Within LAK on r2SCAN geometries, a Ga atom (bonded to 4 O at 1.82 to 1.90 Å) (the lower in coupling of 2 such) in amorphous Ga-Zn-O with Ga:Zn = 1:1 (defect-free quenched configuration #7) (remark: such values missed their lab check; a learned potential made the glass) is found to have a C_Q (e²qQ/h) of ⁷¹Ga of 21.8 MHz.

A Ga atom (bonded to 4 O at 1.83 to 1.95 Å) in amorphous In-Ga oxide (In:Ga = 1:1) (defect-free, quenched sample 5) was studied in LAK on r2SCAN geometries (remark: such values missed their lab check; a learned potential made the glass), where its C_Q (e²qQ/h) of ⁷¹Ga equals -26.3 MHz.

A Ga atom (bonded to 5 O; 3.71 Å from the defect) at an O vacancy (charge 0; the missing O was bonded to 3 Ga; nearest metals Ga at 1.4 Å, Ga at 1.7 Å, Ga at 2.0 Å, Ga at 3.3 Å and Ga at 3.7 Å) in amorphous In-Ga-Zn oxide (In:Ga:Zn = 1:4:1) was studied in r²SCAN (remark: such values missed their lab check; a learned potential made the glass; includes a lasting rearrangement of the glass), where its C_Q (e²qQ/h) of ⁷¹Ga equals -17.8 MHz and its EFG asymmetry parameter η equals 0.79.

Within LAK on r2SCAN geometries, a Ga atom (bonded to 4 O at 1.83 to 1.91 Å) in amorphous In-Ga-Zn-O (In:Ga:Zn = 3:2:1) (defect-free quenched configuration #4) (remark: such values missed their lab check; a learned potential made the glass) is found to have a C_Q (e²qQ/h) of ⁷¹Ga of 25.7 MHz.

A Ga atom (bonded to 4 O; 3.90 Å from the defect) at an O vacancy holding one H (charge -1; as H on metal; the missing O was bonded to 1 In and 2 Ga; nearest metals In at 1.8 Å, Ga at 1.8 Å, Ga at 2.4 Å, Zn at 2.8 Å and In at 2.9 Å) in amorphous In-Ga-Zn oxide (In:Ga:Zn = 2:3:1) was studied in r²SCAN (remark: such values missed their lab check; a learned potential made the glass; metals trap two of the electrons, and in HSE06 such forms are almost never as stable as charge +1), where its C_Q (e²qQ/h) of ⁷¹Ga equals 7.2 MHz and its EFG asymmetry parameter η equals 0.32.

Within HSE06 on r2SCAN geometries, a Ga atom (bonded to 4 O; 3.90 Å from the defect) at an O vacancy with one H 2.7 Å away (charge -1; as H on metal; the missing O was bonded to 2 In and 1 Zn; the metals nearest to the vacant site are Zn at 1.7 Å, In at 1.7 Å, In at 2.3 Å, Zn at 3.2 Å and In at 3.3 Å) in InGaZnO4 (amorphous, low density, 5.53 g/cm³) (remark: such values missed their lab check; a learned potential made the glass; metals trap two of the electrons, and in HSE06 such forms are almost never as stable as charge +1) is found to have a C_Q (e²qQ/h) of ⁷¹Ga of -15.0 MHz.

Within HSE06 on r2SCAN geometries, a Ga atom (with a share of the trapped electrons; neighbours O at 1.88, 1.90 and 1.90 Å; nearest metal Ga at 2.39 Å; 1.27 Å from the defect) at an O vacancy with one H 3.7 Å away (charge -1; as H on metal; the missing O was bonded to 1 Ga and 3 Zn; the metals nearest to the vacant site are Ga at 1.3 Å, Ga at 1.7 Å, Zn at 2.3 Å, Zn at 3.3 Å and Zn at 3.4 Å) in amorphous In-Ga-Zn-O (In:Ga:Zn = 1:3:6) (remark: such values missed their lab check; a learned potential made the glass; metals trap two of the electrons, and in HSE06 such forms are almost never as stable as charge +1) is found to have a C_Q (e²qQ/h) of ⁷¹Ga of -20.4 MHz and an EFG asymmetry parameter η of 0.52.

Within LAK on r2SCAN geometries, a Ga atom (bonded to 4 O at 1.83 to 1.92 Å) (the lower in coupling of 2 such) in Ga2O3 in the amorphous phase (defect-free quenched configuration #6) (remark: such values missed their lab check; a learned potential made the glass; the sign means little, as η is near 1) is found to have a C_Q (e²qQ/h) of ⁷¹Ga of -18.2 MHz.

Within r2SCAN with semicore states, a Ga atom (bonded to 4 O at 1.80 to 1.88 Å) in amorphous Ga-Zn oxide (Ga:Zn = 5:1) (defect-free, quenched sample 8) (remark: such values missed their lab check; a learned potential made the glass) is found to have a C_Q (e²qQ/h) of ⁷¹Ga of 23.0 MHz.

A Ga atom (bonded to 5 O; 3.26 Å from the defect) at an O vacancy holding one H (charge +1; as H on metal; the missing O was bonded to 1 In and 2 Ga; nearest metals Ga at 1.8 Å, Ga at 1.9 Å, In at 2.1 Å, Ga at 3.0 Å and Ga at 3.3 Å) in amorphous In-Ga-O with In:Ga = 1:2 was studied in LAK on r2SCAN geometries (remark: such values missed their lab check; a learned potential made the glass), where its C_Q (e²qQ/h) of ⁷¹Ga equals 11.6 MHz.

Within r²SCAN, a Ga atom (bonded to 4 O; 3.67 Å from the defect) at an O vacancy (charge +2; the missing O was bonded to 1 In and 2 Ga; nearest metals Ga at 2.1 Å, In at 2.3 Å, Ga at 3.1 Å, Ga at 3.5 Å and In at 3.6 Å) in amorphous In-Ga-O with In:Ga = 1:5 (remark: such values missed their lab check; a learned potential made the glass) is found to have a C_Q (e²qQ/h) of ⁷¹Ga of 13.2 MHz and an EFG asymmetry parameter η of 0.82.

A Ga atom (bonded to 5 O; to 4 O without the defect; 2.40 Å from the defect) at interstitial H (charge -1; as a hydroxyl; nearest metals Ga at 2.4 Å, Zn at 2.7 Å, Ga at 2.7 Å, Ga at 3.0 Å and Zn at 3.1 Å) in amorphous Ga-Zn-O with Ga:Zn = 2:1 was studied in r²SCAN (remark: such values missed their lab check; a learned potential made the glass; metals trap two of the electrons; the sign means little, as η is near 1), where its C_Q (e²qQ/h) of ⁷¹Ga equals 14.9 MHz and its EFG asymmetry parameter η equals 0.99.

A Ga atom (bonded to 4 O; 2.46 Å from the defect) at interstitial H (charge +1; as a hydroxyl; nearest metals Ga at 2.4 Å, Ga at 2.5 Å, In at 2.6 Å, Ga at 2.7 Å and In at 3.0 Å) in amorphous In-Ga-Zn oxide (In:Ga:Zn = 1:2:1) was studied in r²SCAN (remark: such values missed their lab check; a learned potential made the glass), where its C_Q (e²qQ/h) of ⁷¹Ga equals 15.4 MHz and its EFG asymmetry parameter η equals 0.58.

Within LAK on r2SCAN geometries, a Ga atom (bonded to 4 O; 2.92 Å from the defect) at interstitial H (charge +1; as a hydroxyl; nearest metals Zn at 2.4 Å, Ga at 2.4 Å, Zn at 2.5 Å, Zn at 2.7 Å and Ga at 2.9 Å) in amorphous Ga-Zn oxide (Ga:Zn = 1:2) (remark: such values missed their lab check; a learned potential made the glass) is found to have a C_Q (e²qQ/h) of ⁷¹Ga of -12.6 MHz.

Within LAK on r2SCAN geometries, a Ga atom (bonded to 4 O; to 5 O without the defect; 3.76 Å from the defect) at an O vacancy (charge +2; the missing O was bonded to 3 In; nearest metals In at 2.3 Å, In at 2.5 Å, In at 2.8 Å, In at 3.0 Å and In at 3.1 Å) in amorphous In-Ga-Zn-O (In:Ga:Zn = 4:1:1) (remark: such values missed their lab check; a learned potential made the glass) is found to have a C_Q (e²qQ/h) of ⁷¹Ga of 15.1 MHz.

Within LAK on r2SCAN geometries, a Ga atom (bonded to 5 O; 3.63 Å from the defect) at an O vacancy with one H 2.1 Å away (charge -1; as H on metal; the missing O was bonded to 1 In, 1 Ga and 1 Zn; the metals nearest to the vacant site are Zn at 1.5 Å, Ga at 1.6 Å, In at 2.4 Å, Ga at 3.1 Å and Zn at 3.3 Å) in amorphous In-Ga-Zn oxide (In:Ga:Zn = 1:3:2) (remark: such values missed their lab check; a learned potential made the glass; the structure isn't a minimum in HSE06; metals trap two of the electrons, and in HSE06 such forms are almost never as stable as charge +1) is found to have a C_Q (e²qQ/h) of ⁷¹Ga of -23.4 MHz.

Within HSE06 on r2SCAN geometries, a Ga atom (bonded to 5 O; 2.90 Å from the defect) at interstitial H (charge -1; as a hydroxyl; nearest metals Zn at 2.3 Å, In at 2.5 Å, Zn at 2.6 Å, In at 2.8 Å and In at 2.8 Å) in amorphous In-Ga-Zn oxide (In:Ga:Zn = 2:1:3) (remark: such values missed their lab check; a learned potential made the glass; it may ionize in a larger cell; metals trap two of the electrons, and in HSE06 such forms are almost never as stable as charge +1) is found to have a C_Q (e²qQ/h) of ⁷¹Ga of 17.8 MHz.

A Ga atom (bonded to 4 O at 1.81 to 1.86 Å) in amorphous In-Ga-Zn-O (In:Ga:Zn = 2:1:1) (defect-free quenched configuration #8) was studied in r2SCAN with semicore states (remark: such values missed their lab check; a learned potential made the glass), where its C_Q (e²qQ/h) of ⁷¹Ga equals 21.9 MHz.